- AuCaGa3 [I4mm, #107]: r²SCAN mean Bader charge on calcium atoms 1.43 e, mean Bader charge on gold atoms -1.29 e, mean Bader charge on gallium atoms -0.05 e
- Cu4NiPd3 [P4/mmm, #123]: r²SCAN mean Bader charge on nickel atoms 0.08 e, mean Bader charge on palladium atoms -0.28 e, mean Bader charge on copper atoms 0.19 e
- BaCuLaSSe2 [Cmcm, #63]: r2SCAN+rVV10 mean Bader charge on barium atoms 1.46 e, mean Bader charge on lanthanum atoms 1.82 e, mean Bader charge on copper atoms 0.34 e, mean Bader charge on selenium atoms -1.19 e, mean Bader charge on sulfur atoms -1.24 e
- La4RhRu [C2/c, #15]: r²SCAN mean Bader charge on lanthanum atoms 0.92 e, mean Bader charge on ruthenium atoms -1.86 e, mean Bader charge on rhodium atoms -1.84 e
- GeLi2Zn [P6_3/mmc, #194]: r²SCAN mean Bader charge on lithium atoms 0.86 e, mean Bader charge on zinc atoms -0.12 e, mean Bader charge on germanium atoms -1.60 e
- AlF6V [R-3, #148]: r2SCAN+U mean Bader charge on aluminum atoms 2.65 e, mean Bader charge on vanadium atoms 2.19 e, mean Bader charge on fluorine atoms -0.81 e
- EuH6Pt2 [P4/mmm, #123]: r²SCAN mean Bader charge on europium atoms 1.52 e, mean Bader charge on platinum atoms -0.24 e, mean Bader charge on hydrogen atoms -0.17 e
- Y3Ir3In2Sn [Amm2]: r²SCAN mean Bader charge on yttrium atoms 1.72 e, mean Bader charge on iridium atoms -1.86 e, mean Bader charge on indium atoms 0.14 e, mean Bader charge on tin atoms 0.15 e
- Ga2SbSe4 [P4/nnc, #126]: r2SCAN+rVV10 mean Bader charge on gallium atoms 1.07 e, mean Bader charge on antimony atoms 0.75 e, mean Bader charge on selenium atoms -0.72 e
- AgSn2 [I4/mmm, #139]: r²SCAN mean Bader charge on silver atoms -0.25 e, mean Bader charge on tin atoms 0.13 e
- Mn3GeC [I4/mcm]: r²SCAN mean Bader charge on manganese atoms 0.71 e, mean Bader charge on germanium atoms -0.61 e, mean Bader charge on carbon atoms -1.51 e
- GaIn3Rh3 [R-3m, #166]: r²SCAN mean Bader charge on rhodium atoms -0.75 e, mean Bader charge on indium atoms 0.61 e, mean Bader charge on gallium atoms 0.41 e
- Sr2CaTi3O9 [P1]: r²SCAN mean Bader charge on strontium atoms 1.62 e, mean Bader charge on calcium atoms 1.63 e, mean Bader charge on titanium atoms 2.33 e, mean Bader charge on oxygen atoms -1.32 e
- rhombohedral CoLa2MnO6: r2SCAN+U mean Bader charge on lanthanum atoms 2.16 e, mean Bader charge on cobalt atoms 1.43 e, mean Bader charge on manganese atoms 1.97 e, mean Bader charge on oxygen atoms -1.28 e
- GeN2SiTi4 [P-6m2, #187]: r²SCAN mean Bader charge on titanium atoms 1.49 e, mean Bader charge on germanium atoms -1.07 e, mean Bader charge on silicon atoms -1.13 e, mean Bader charge on nitrogen atoms -1.87 e
- Co5Mn4Zn [P4/mmm, #123]: r²SCAN mean Bader charge on manganese atoms 0.49 e, mean Bader charge on cobalt atoms -0.40 e, mean Bader charge on zinc atoms 0.08 e
- Sc6Ni16Si7 [Fm-3m]: r²SCAN mean Bader charge on scandium atoms 1.54 e, mean Bader charge on nickel atoms -0.59 e, mean Bader charge on silicon atoms 0.01 e
- NiPtSc2 [P4/mmm, #123]: r²SCAN mean Bader charge on scandium atoms 1.59 e, mean Bader charge on nickel atoms -1.20 e, mean Bader charge on platinum atoms -1.97 e
- BaLa2Mn6Si6 [I4/mmm, #139]: r²SCAN mean Bader charge on barium atoms 1.27 e, mean Bader charge on lanthanum atoms 1.48 e, mean Bader charge on manganese atoms 0.40 e, mean Bader charge on silicon atoms -1.10 e
- pure-silica zeolite A (O2Si): r²SCAN mean Bader charge on silicon atoms 3.37 e, mean Bader charge on oxygen atoms -1.68 e
- LaSb3Zr [Pbcm, #57]: r2SCAN+rVV10 mean Bader charge on lanthanum atoms 1.52 e, mean Bader charge on zirconium atoms 1.33 e, mean Bader charge on antimony atoms -0.95 e
- PtTe4Y5 [I4/mmm, #139]: r2SCAN+rVV10 mean Bader charge on yttrium atoms 1.67 e, mean Bader charge on platinum atoms -2.34 e, mean Bader charge on tellurium atoms -1.50 e
- AlInS2 [C2/m, #12]: r2SCAN+rVV10 mean Bader charge on indium atoms 0.67 e, mean Bader charge on aluminum atoms 2.34 e, mean Bader charge on sulfur atoms -1.51 e
- Sc2SiS [Cmcm]: r²SCAN mean Bader charge on scandium atoms 1.54 e, mean Bader charge on silicon atoms -1.52 e, mean Bader charge on sulfur atoms -1.56 e
- AsCs2HSn [P2_1/m, #11]: r2SCAN+rVV10 mean Bader charge on cesium atoms 0.72 e, mean Bader charge on tin atoms 0.26 e, mean Bader charge on arsenic atoms -1.17 e, mean Bader charge on hydrogen atoms -0.52 e
- Au4Ba2GaIn2 [I4/mmm, #139]: r²SCAN mean Bader charge on barium atoms 1.34 e, mean Bader charge on gold atoms -0.88 e, mean Bader charge on indium atoms 0.23 e, mean Bader charge on gallium atoms 0.39 e
- Al4Ga3Nb2 [C2/m, #12]: r²SCAN mean Bader charge on niobium atoms 0.14 e, mean Bader charge on gallium atoms -0.54 e, mean Bader charge on aluminum atoms 0.34 e
- AgAu4CuZn2 [R-3m, #166]: r²SCAN mean Bader charge on copper atoms 0.36 e, mean Bader charge on silver atoms 0.18 e, mean Bader charge on gold atoms -0.46 e, mean Bader charge on zinc atoms 0.65 e
- AuBiCl6 [P-1, #2]: r2SCAN+rVV10 mean Bader charge on bismuth atoms 1.77 e, mean Bader charge on gold atoms 0.85 e, mean Bader charge on chlorine atoms -0.44 e
- AlCr2Te6Tl2 [C2/m, #12]: r2SCAN+rVV10 mean Bader charge on thallium atoms 0.47 e, mean Bader charge on aluminum atoms 1.94 e, mean Bader charge on chromium atoms 1.01 e, mean Bader charge on tellurium atoms -0.82 e
- Np3O12Rb2Zr [R-3m, #166]: r2SCAN+U mean Bader charge on rubidium atoms 0.93 e, mean Bader charge on neptunium atoms 2.88 e, mean Bader charge on zirconium atoms 2.72 e, mean Bader charge on oxygen atoms -1.10 e
- BaF5V [P2_12_12_1, #19]: r2SCAN+U mean Bader charge on barium atoms 1.77 e, mean Bader charge on vanadium atoms 2.10 e, mean Bader charge on fluorine atoms -0.77 e